[DFT-r2SCAN] Ru₂Rh₃Pt [Cmcm]: density of states at the Fermi level = 1.08 per eV per atom
[DFT-r2SCAN] CoMn₅S₈ [F4̄3m]: density of states at the Fermi level = 0.39 per eV per atom
[DFT-r2SCAN] ScTaPt4 [C2/m]: density of states at the Fermi level = 0.54 per eV per atom
[r²SCAN+rVV10] LaYTe₂ [R3m]: density of states at the Fermi level = 0.36 per eV per atom
[DFT-r2SCAN] Zr₂Cr₄Ga₃N₃ [C2/c]: density of states at the Fermi level = 0.58 per eV per atom
[DFT-r2SCAN] Y₂AuO₂ [I4/mmm]: density of states at the Fermi level = 0.17 per eV per atom
[DFT-r2SCAN] La₂Cu₃AlGe₄ [P4̄m2]: density of states at the Fermi level = 0.17 per eV per atom
[r²SCAN+rVV10] Ba8AgN2 [C2/m]: density of states at the Fermi level = 0.62 per eV per atom
[DFT-r2SCAN] Ir [R3̄m]: density of states at the Fermi level = 1.01 per eV per atom
[DFT-r2SCAN] Ti₂AuAl₂ [P4/mbm]: density of states at the Fermi level = 0.34 per eV per atom
[DFT-r2SCAN] D022 ZrAl₃: density of states at the Fermi level = 0.31 per eV per atom
[DFT-r2SCAN] Rh3In2S2 [R-3m]: density of states at the Fermi level = 0.46 per eV per atom
[DFT-r2SCAN] Gd₂B₃C₂ [Cmmm]: density of states at the Fermi level = 0.23 per eV per atom
[DFT-r2SCAN] ScZrGe₂ [Amm2]: density of states at the Fermi level = 0.35 per eV per atom
[r²SCAN+rVV10] AgHg₂GaSe₄ [I4̄2m]: density of states at the Fermi level = 0.002 per eV per atom
[DFT-r2SCAN] V₂MoIn [P4/mmm]: density of states at the Fermi level = 0.35 per eV per atom
[r²SCAN+rVV10] In₂SnBi [P4/mmm]: density of states at the Fermi level = 0.47 per eV per atom
[DFT-r2SCAN] Sn₂Mo₁₅S₁₉ [P6₃/m]: density of states at the Fermi level = 0.43 per eV per atom
[DFT-r2SCAN] Rh₄Zn₃Al [P4/mmm]: density of states at the Fermi level = 0.36 per eV per atom
[DFT-r2SCAN] La₃Ni₂Si₂ [Immm]: density of states at the Fermi level = 0.79 per eV per atom
[DFT-r2SCAN] ScZn2Si [P4/mmm]: density of states at the Fermi level = 0.25 per eV per atom
[DFT-r2SCAN] ScAu5Zn4 [P4/mmm]: density of states at the Fermi level = 0.30 per eV per atom
[DFT-r2SCAN] CuIrS₄ [P2₁/c]: density of states at the Fermi level = 0.20 per eV per atom
[r²SCAN+rVV10] Ba₃Pd₄Bi₂As₂ [P3̄m1]: density of states at the Fermi level = 0.46 per eV per atom